[rev-vdW-DF2] Al(CH3)3 adsorbed on Mo(110) precovered with 3.6 CH3 per nm², 1.12 nm² cell: shortest bond from adsorbate Al to surface Mo = 2.71 Å, shortest bond from adsorbate C to surface Mo = 2.63 Å, longest Al-C bond length within the adsorbate = 2.02 Å
[DFT (r2SCAN)] random zinc-blende Ga0.75In0.25Sb alloy: lattice constant a = 6.239 Å, mean Ga-Sb bond length = 2.668 Å, mean In-Sb bond length = 2.808 Å
[scalar-relativistic r2SCAN] isolated system of one neutral strontium atom and one neutral platinum atom, lowest-lying state found, taken as positive with the positive pole at Pt: dipole moment (0.35 Å apart) = -2.31 D, dipole moment (0.4 Å apart) = -2.62 D, dipole moment (0.45 Å apart) = -0.91 D, dipole moment (0.5 Å apart) = -1.03 D, dipole moment (0.6 Å apart) = -2.81 D, dipole moment (0.7 Å apart) = -4.68 D
[DFT-PBEsol] Ru in P63/mmc, open ledge with line direction [1-100] on the (0001)-oriented surface, average of the two alternating single-layer steps on the unreconstructed stepped (11-26) surface with 4.0 Å wide terraces: lowering of the step energy by relaxation (per period) = 188 meV, number of missing neighbours per period (within 3.15 Å, beyond the terraces') = 4, step period = 4.65 Å, step height = 2.12 Å
[B3LYP-D4/C-PCM] 2nd TS for Si-O cleavage with HF2⁻(aq) as the etching species and the Si(OH)F2-OSiH3 cluster standing in for SiO2, 6 further explicit waters, etchant at 1 mol/L, associative path; at this point: Si-F forms and H transfer: Si-O distance (bond to the leaving group) = 1.673 Å, magnitude of the imaginary frequency = 84 cm-1, Si-F distance (forming bond) = 2.544 Å, angle between the forming bond and the bond to the leaving group = 175 degrees
[B2GP-PLYP-D3(BJ)//ωB97X-D3(BJ)] the gas-phase dissociative ionization e⁻ + Ir(O)H → IrO⁺ + H + 2 e⁻ (remark: not checked against measurements): thermochemical threshold energy at 0 K = 12.46 eV
[PBEsol on HSE06 geometries] 4H-SiC in P63mc, Cu on Si's site, 4H polytype, charge -2, spin 1/2, on the hexagonal site of Si, about Cs symmetry, nucleus: Si with 4 C at 1.85 to 1.91 Å, 3.05 Å from the atom with the most spin, mean of 2 alike: net spin on the atom (in its Voronoi cell) = 0.018 electrons
[LAK on r2SCAN geometries] amorphous In-Zn oxide (In:Zn = 5:1), In atom (neighbours O at 2.04, 2.10, 2.11 and 2.34 Å; H at 1.87 Å; nearest metal In at 3.36 Å; 1.87 Å from the defect) at interstitial H (charge -1; as H on metal; nearest metals In at 1.9 Å, In at 2.0 Å, In at 2.7 Å, In at 2.9 Å and In at 3.4 Å) (remark: such values missed their lab check, which had only other elements; a learned potential made the glass; usually not the lowest form at this charge; includes a lasting rearrangement of the glass): quadrupole coupling C_Q of ¹¹⁵In = 78 MHz, field-gradient asymmetry η = 0.41